rev-vdW-DF2 gives solid Cr(thd)3 (ordered C2/c representation of a disordered molecular crystal, 4-formula-unit primitive cell, hypothetically packed as in the analogous Sc compound) a density of 1.118 g/cm³ and a lattice constant along the unique axis of 17.214 Å.